Calculations on wurtzite magnesium telluride(11-20) surface (film 9.1 angstroms in thickness) with DFT-PBEsol yield an electron affinity of 3.27 eV.
Calculations on a film with its surfaces parallel to the (10-10) planes of ZnMg₂O₃ (slab thickness ca. 10 Å, Miller indices {211} in the underlying cubic lattice, Ca substitution at the outermost Mg positions) with PBE+D3 yield an electron affinity of 2.33 eV.